First-principles data

With PBEsol, we obtain for the orthorhombic HfPdSb(010) surface (space group Pnma) (6.5 Å thick) a density of states within about 0.2 eV of the Fermi energy of 0.520 states/eV per atom.
Calculations on a neutral Bi vacancy (next to 2 S and 4 Te) in a sheet of Bi2Sb2STe5 (20-atom cell) with r²SCAN+D3(BJ) (remark: doubtful: the moment doesn't fit the electron count, so bands are partly filled on this k-mesh) yield a total magnetization of the cell of 0.778 μ_B and a largest on-site spin moment of 0.096 μ_B.
With r²SCAN+rVV10, we obtain for the tetragonal WPtAu(101) surface (space group P4/nmm) (8.1 Å thick) (remark: doubtful: it includes the strain energy of another functional's geometry) a surface energy σ of 2.3 J/m^2.
With MS-B86bl, we obtain for a Na(Ca) center (14-fold site) in trigonal Ca2PdAu3In2 (space group P3m1) (1/8 substitution) a density of states within about 0.4 eV of the Fermi energy of 0.425 states/eV per atom.
Calculations on the (10-11) surface of Pd2AuSn4 (space group R-3m) (3.7 Å film) with optB88-vdW (remark: doubtful: it includes the strain energy of another functional's geometry) yield a surface energy σ of 0.7 J/m^2.
Calculations on ullmannite-type IrSbSe with r²SCAN yield a volume of 20 A^3/atom.
Calculations on Zr substituting for Hf in HfRu2FeC (space group P2/m) (1 in 6) with r²SCAN yield a cell length a of 3.837 angstrom, a b-axis length of 4.056 angstrom, a lattice parameter c of 4.056 angstrom, an average nearest-neighbor distance at the 12-coordinate dopant site of 2.823 angstrom and a relative change in volume per atom of 0.172 %.
With PBEsol, we obtain for a Mn(Ti) center in tetragonal TiTaWRu (space group P4mm) (1/8 substitution) a density of states within about 0.4 eV of the Fermi energy of 0.604 states/eV per atom, a near-EF spin polarization of 6.21 %, a total magnetization of the cell of 0.693 μ_B and a largest on-site spin moment of 1.033 μ_B.
Calculations on a neutral Vac(Ga) center (site 4 of 6) in monoclinic Ga8N7P (space group Cm) (supercell size: 32 atoms, reference: pure elements) with r²SCAN+D3(BJ)-ATM yield a formation enthalpy of 3.6 eV.
Calculations on WMoTe4 (space group Cmm2) with rVV10 (remark: without LO-TO splitting) yield a highest optical phonon frequency at Γ of 262 1/cm.
With TM, we obtain for a neutral Rh(Sn) center in tetragonal CrRh2Sn (space group I4/mmm) (32-atom simulation cell) (remark: doubtful: the average over energy may be far from the value at the Fermi level itself, and can even change the other way) a density of states within about 0.4 eV of the Fermi energy of 0.667 states/eV per atom.
With r²SCAN, we obtain for a neutral Fe-on-Al antisite in Zr6FeAl2 (space group P-62m) (27-atom cell) a density of states within about 0.4 eV of the Fermi energy of 1.052 states/eV per atom.
Calculations on the rhombohedral La2PtAl6Si4(10-11) surface (space group R-3m) (10.8 Å thick) with r²SCAN yield a surface energy σ of 1.2 J/m^2.
With HSE12, we obtain for a neutral Pt(S) center in a sheet of PtS2 (36-atom simulation cell) a computed largest spacing between adjacent energy levels near the Fermi level of 2.738 eV and a computed HOMO-LUMO gap of 2.738 eV.
With r²SCAN, we obtain for a neutral Pb vacancy (next to 3 S and 3 Te) in Pb8S3SeTe4 (space group R-3m) (32-atom cell, from the pure elements) a formation enthalpy of 2.4 eV.
With PBEsol, we obtain for a thin film exposing the (100) face of AgCu7 (≈7 Å thick, Ag → Ti substitution at the outermost Ag sites) an electron work function of 4.5 eV.